When Cu3CoSc4 (space group Pmm2) is calculated with DFT (PBEsol), the computed band-gap energy is 0.00 eV.
When Cu3Au-type InPt3 is calculated with OFR2, the density of states N(E) averaged over approximately E_F ± 0.2 eV is 0.742 states/eV per atom and the mean Fermi velocity ⟨v_F⟩ is 4.038 10⁵ m/s.
When ε-Bi2O3 (under uniaxial strain of +2% in the [100] direction) is calculated with GW (G₀W₀@r2SCAN), the photon energy at which the absorption coefficient reaches 10 μm⁻¹ is 4.133 eV, the optical reflectivity at a wavelength of 589 nm is 15.58 %, the refractive index n (λ = 589 nm) is 2.304, the k at 589 nm is 0.000, the refractive index n (λ = 193 nm) is 2.458 and the k at 193 nm is 1.532. Experimentally, unstrained Bi2O3 (monoclinic, P21/c) has a refractive index of 2.45 (at 589 nm, only one index listed).
We ran DFT (r2SCAN) on ZnAg2GeTe4 (space group I-42m) and found that its a is 6.152 angstrom, its c lattice constant is 12.93 angstrom, its theoretical density is 5.865 g cm⁻³ and its mean nearest-neighbour distance is 2.675 angstrom.
We ran PET-OMAD-S+D3(BJ) (machine-learned potential) on AlIn2TeSe2 (space group Cm) ((001) biaxial strain, ε = -3%) and found that its ΔE vs. the undeformed cell is 14.19 meV atom⁻¹ and its mean in-plane stress (negative in compression) is -2.838 GPa.
When FeTi4C2N3 (space group R3m) is calculated with PET-OMat-S (machine-learned potential) (remark: without LO-TO splitting), the highest optical phonon frequency at Γ is 691 1/cm.
When BiS (space group P-3m1) (shear strain of +2.4% between the [1-100] and [0001] directions) is calculated with DFT (LDA) (remark: doubtful), the density of states N(E) averaged over approximately E_F ± 0.4 eV is 0.154 states/eV per atom.
When InZr6Hf (space group Amm2) (under uniaxial strain of +0.8% in the [001] direction) is calculated with DFT (PBEsol), the average volume per atom is 22.0 Å³ per atom.
We ran WC on PbMgSe2 (space group P4/mmm) and found that its ΔH_f is -0.86 eV atom⁻¹.
We ran DFT (r2SCAN) on SnNiRu2Si2 (space group P4/mmm) and found that its average volume per atom is 13.4 Å³ per atom.
We ran DFT (r2SCAN) on MgLi2Si (space group F-43m) and found that its a is 6.341 angstrom, its theoretical density is 1.727 g cm⁻³ and its mean nearest-neighbour distance is 2.746 angstrom.
When Zr2Hf2S5Se3 (space group Pm) (shear strain of +1.5% between the [100] and [010] directions) is calculated with rev-vdW-DF2, the direction-averaged hole mass m_h (harmonic mean) is 0.259 mₑ, the ΔE vs. the undeformed cell is 0.842 meV atom⁻¹ and the shear stress component is 0.771 GPa.